Calculated properties

crystal  case  method  remark  result
adsorbate-free Al(111) surface  ordered monolayer of the phosphonic acid C12H11O3P (R-PO(OH)2 → RPO3H* + ½ H2, R = biphenyl-4-yl), 4.15 molecules/nm², 2 per cell  BEEF-vdW on rev-vdW-DF2 geometries  not checked against measurements; a thicker slab binds a little more weakly; a proton has passed between the heads, so the equation gives their average form  reaction energy per molecule (from the uncoated surface and the gas, negative if favourable) -2.57 eV
bare rutile SnO2(110)  ordered monolayer of the thiol C7H8S (R-SH → RS* + H*, R = benzyl, H* on a surface anion), 4.66 molecules/nm², 2 per cell  BEEF-vdW on rev-vdW-DF2 geometries  not checked against measurements; sensitive to the slab's thickness  reaction energy per molecule (from the uncoated surface and the gas, negative if favourable) -1.08 eV
adsorbate-free Ni(111) surface  ordered monolayer of the phosphonic acid C11H26NO3P (R-PO(OH)2 → RPO3H* + ½ H2, R = 11-aminoundecyl), 4.81 molecules/nm², 1 per cell  BEEF-vdW on rev-vdW-DF2 geometries  not checked against measurements  reaction energy per molecule (from the uncoated surface and the gas, negative if favourable) -1.90 eV; work function of the uncoated surface 5.28 eV
pristine RuAl(110)  ordered monolayer of the phosphonic acid C8H19O3P (R-PO(OH)2 → RPO3H* + ½ H2, R = octyl), 3.99 molecules/nm², 1 per cell  optB88-vdW on rev-vdW-DF2 geometries  not checked against measurements; r2SCAN+rVV10's magnetism here may be an artefact  reaction energy per molecule (from the uncoated surface and the gas, negative if favourable) -2.92 eV